First-principles data

According to r2SCAN+rVV10, Ba<sub>5</sub>P<sub>4</sub> in Cmce, #64 has a density of 4.63 g/cm³, an energy above competing phases of -19 meV/atom and a cohesive energy of 4.10 eV/atom. According to r2SCAN, Na<sub>2</sub>Mn(SO<sub>4</sub>)F<sub>2</sub> in P-1, #2 has a density of 3.22 g/cm³ and a cohesive energy of 4.37 eV/atom. According to r2SCAN, SrPd<sub>2</sub>Hg in Fm-3m, #225 has a volume of 20.7 Å³/atom. According to r2SCAN, Sc<sub>2</sub>AlSi<sub>2</sub> in Pbam, #55 has a formation energy of -0.66 eV/atom. When NaSe (P63/mmc) is measured, the density is 3.35 g/cm³ (Li2O2 type). At the r2SCAN level, NaSe in P63/mmc shows a density of 3.35 g/cm³, an energy above competing phases of -21 meV/atom and a cohesive energy of 2.80 eV/atom. According to r2SCAN, Na<sub>3</sub>AuO<sub>2</sub> in C2/m, #12 has a magnetic moment of 0.00 μB/atom. At the r2SCAN level, KF<sub>3</sub> in I4<sub>1</sub>/amd, #141 shows a volume of 16.1 Å³/atom. At the r2SCAN+rVV10 level, SrGa3Te4 in R-3m shows a formation energy of -0.78 eV/atom. At the r2SCAN level, BaPdF<sub>4</sub> in Cmc2<sub>1</sub>, #36 shows a volume of 16.3 Å³/atom. According to r2SCAN, Fe<sub>2</sub>CoRh in Fm-3m, #225 has a largest atomic moment of 3.28 μB, a magnetisation of 2.15 T, a size of the spin polarisation at Fermi level of 58 % and a lead of parallel spins over the best other order of 252 meV per magnetic atom. At the r2SCAN level, LiSrGaAs<sub>2</sub> in Cmme, #67 shows a density of 4.69 g/cm³ and a cohesive energy of 3.27 eV/atom. At the r2SCAN level, BeAs<sub>2</sub> in I4<sub>1</sub>/amd, #141 shows a formation energy of -0.22 eV/atom. According to r2SCAN+rVV10, Hf2SnS6 in P-3m1 has a formation energy of -1.38 eV/atom. According to r2SCAN+rVV10, Tl2AuNbO4 in P4/mmm has a volume of 16.1 Å³/atom. According to r2SCAN+rVV10, Hf<sub>2</sub>(CN<sub>2</sub>)N<sub>2</sub> in Immm, #71 has a calculated least direct gap of 2.22 eV. According to r2SCAN+U+rVV10, MnMoBr6 in R-3 has a density of 4.91 g/cm³, an energy above competing phases of 100 meV/atom and a states at Fermi level of 0.55 per eV per atom. At the PBE level, TiB4 in Cmcm shows a calculated band gap of 0.00 eV. According to r2SCAN, Zr<sub>2</sub>Nb<sub>2</sub>Pb<sub>2</sub>C<sub>3</sub> in P-3m1, #164 has a magnetic moment of 0.00 μB/atom. According to r2SCAN+rVV10, CaBiI3 in P21/m has a volume of 40.2 Å³/atom. At the r2SCAN+rVV10 level, Li2Zn(CO3)2 in P-1 shows a density of 3.27 g/cm³, an energy above competing phases of 16 meV/atom and a cohesive energy of 5.24 eV/atom. In experiments on Ag2SO4 (Fddd), the density is 5.45 g/cm³ (orthorhombic). According to PBE, orthorhombic Ag<sub>2</sub>SO<sub>4</sub> in Fddd, #70 has a density of 5.02 g/cm³, an energy above competing phases of -68 meV/atom and a cohesive energy of 3.78 eV/atom. At the r2SCAN level, MgCrV<sub>2</sub>O<sub>6</sub> in R3, #146 shows a volume of 9.8 Å³/atom. At the r2SCAN+U level, Na3Mn2O5 in P1 shows a volume of 10.5 Å³/atom. According to a study of an altermagnet's splitting in HSE06 (with r2SCAN+U's k-mesh correction), Li2FeAlO4 in C2221 has a mean altermagnetic splitting in HSE06 of 0.019 eV.